Simulation summary

At the DFT-r2SCAN level, In$_{Cd}$ (site 2 of 4) in ordered Cd$_{0.625}$Hg$_{0.375}$Te (P$\bar{4}$) (1 of 10 replaced) shows a calculated widest gap near the Fermi level of 0.379 eV and a calculated gap between filled and empty levels of 0.000 eV.
At the DFT-HSE06 level, WSeO6 (R-3) shows a calculated band gap of 2.74 eV.
At the TM level, Pb$_{Ga}$ in chromium gallium carbide MAX phase (doped with 12.5% lead) (remark: doubtful) shows a density of states within about 0.4 eV of the Fermi level of 0.741 states/eV per atom, a spin polarisation near the Fermi level of 8.49 %, a net spin moment of the cell of 4.637 μB and a largest spin moment on one atom of 1.555 μB.
At the mBEEF level, MnAlTe4 (P2/m) shows a density of states within about 0.2 eV of the Fermi level of 0.452 states/eV per atom, a spin polarisation near the Fermi level of 21.34 % and a largest spin moment on one atom of 3.555 μB.
At the DFT-HSE06 level, Cl substituting for S in FeSeS (P21/c) (1 in 8) shows a calculated widest gap near the Fermi level of 0.901 eV and a calculated gap between filled and empty levels of 0.000 eV.
According to DFT-PBEsol, Re$_{Mo}$ (next to 2 V and 6 W) in VW$_5$Mo$_6$ (Immm) (1 of 12 replaced) (remark: doubtful: it relaxed to a cell whose proportions differ from the given one's by over 8%) has a substitution energy of -0.10 eV.
At the DFT-HSE06 level, PbCdSnSe$_3$ (C2) shows an onset of strong absorption (10 per μm) of 1.715 eV, a reflectance at 589 nm of 44.58 %, a refractive index at 589 nm of 4.751, an extinction coefficient at 589 nm of 1.102, a refractive index at 193 nm of 1.287 and an extinction coefficient at 193 nm of 1.689.
At the DFT-PBEsol level, InGa$_2$PSb$_2$ (Cm) shows an elastic Debye temperature of 261.8 K.
According to DFT-HSE06, RbKPtTe$_2$ (Imm2) has a lattice constant a of 4.005 Å, a lattice constant b of 8.088 Å and a lattice constant c of 10.62 Å.
According to optB88-vdW, a (110)-oriented surface of ScZr$_3$Cu$_4$ (P4/mmm) (slab thickness = 6.8 Å) has a density of states within about 0.2 eV of the Fermi level of 1.087 states/eV per atom.
According to DFT (LDA), Ge substituting for Si (next to 3 Co, 4 Hf, 1 Nb and 1 Si) in HfNbCoSi2 (C2/m) (1 in 12) (remark: doubtful: it includes the strain energy of another functional's geometry) has a substitution energy of 0.71 eV.
According to DFT-HSE06, Sn$_{Pd}$[0] (site 2 of 3) in Ca$_2$Pd$_4$Ga$_3$Sn (P$\bar{4}$m2) (30-atom supercell, referenced to the pure elements) (remark: doubtful: it includes the strain energy of another functional's geometry) has a formation energy of 1.54 eV.
At the DFT-PBEsol level, Ge$_{Ga}$ in TlSe-type In$_{0.5}$Ga$_{0.5}$Te (1 of 8 replaced) shows a substitution energy of 0.84 eV.
At the MACE-MPA-0 (machine-learned potential) level, a (100)-oriented surface of SrRuIrSi$_2$ (I$\bar{4}$m2) (slab thickness = 10.4 Å) shows a surface energy of 1.61 J/m².
According to DFT-PBEsol, the (11-20) surface of CaZnPH (P63mc) (9.9 Å film) has a calculated smallest direct gap of 1.176 eV.
At the DFT-r2SCAN level, a neutral Co vacancy (site 1 of 4) in TaNbW2Co8 (P3m1) (36-atom cell) shows a density of states within about 0.4 eV of the Fermi level of 1.042 states/eV per atom, a spin polarisation near the Fermi level of -28.64 %, a net spin moment of the cell of 39.79 μB and a largest spin moment on one atom of 1.750 μB.
At the HSE06+D3(BJ) level, V$_{S}$[0] in ordered Hf$_{0.5}$Ti$_{0.5}$SSe (C2/m) (36-atom host supercell) (remark: doubtful: the run may have ended in a false, metastable or unconverged electronic or spin state) shows a calculated widest gap near the Fermi level of 0.804 eV and a calculated gap between filled and empty levels of 0.000 eV.
According to r²SCAN+SOC, a neutral Ga-on-Ag antisite in SrAg2GaSn (I4mm) (25-atom cell) has a density of states within about 0.4 eV of the Fermi level of 0.368 states/eV per atom.
At the r²SCAN+D3(BJ)-ATM level, Zn$_2$In$_2$O$_5$ (R3m) shows a hole mass (harmonic mean over directions) of 1.930 m_e.
At the DFT-HSE06 level, Ba8CaSe3Te6 (P31m) shows an electron effective mass of 0.38 electron masses.
According to DFT-HSE06, ZnSb$_2$ (P2$_1$/c) has a calculated band gap of 0.88 eV.
At the SevenNet-0 (machine-learned potential) level, Sc2CoP (Amm2) shows a bulk modulus of 96 GPa.
According to DFT-PBEsol, the (100) surface of AuAg4Al (Cmmm) (7.8 Å film) has a surface energy of 1.21 J/m².
At the DFT-PBEsol level, CsGaBiH (P3m1) shows a volume of 29.0 Å³ per atom.
At the DFT-PBEsol level, Cu$_{Mn}$[0] in LiCu$_3$MnS$_4$ (P$\bar{4}$3m) (36-atom supercell, referenced to the pure elements) shows a formation energy of 1.44 eV.
According to vdW-DF3-opt1, Pt$_9$LiAg$_2$ (P$\bar{3}$m1) has a formation energy of -0.12 eV per atom.
At the DFT-r2SCAN level, the (001) surface of Mo3Al2C (P4132) (3.4 Å film) shows a density of states within about 0.2 eV of the Fermi level of 0.761 states/eV per atom.
According to PET-OMat-S (machine-learned potential), As$_{Sb}$[0] (site 2 of 3) in ordered In$_{0.875}$Ga$_{0.125}$As$_{0.625}$Sb$_{0.375}$ (Pm) (32-atom supercell, referenced to the pure elements) has a formation energy of -0.28 eV.
According to PET-MAD-S 1.6 (machine-learned potential), a (11$\bar{2}$0)-oriented surface of ordered Cs$_{0.5}$K$_{0.5}$CdSb (P$\bar{3}$m1) (slab thickness = 9.6 Å) has a surface energy of 0.41 J/m².
According to vdW-DF3-opt2, the (010) surface of AgCdInSe3 (Cm) (4.3 Å film) (remark: doubtful: it includes the strain energy of another functional's geometry) has a surface energy of 0.35 J/m².
According to vdW-DF2, LaInZnTe3 (P21/m) has an electron effective mass of 0.20 electron masses.
At the DFT-HSE06 level, a (10$\bar{1}$0)-oriented surface of Ti$_3$W$_3$Al$_2$ (R32) (slab thickness = 10.2 Å) shows a calculated band gap of 0.00 eV.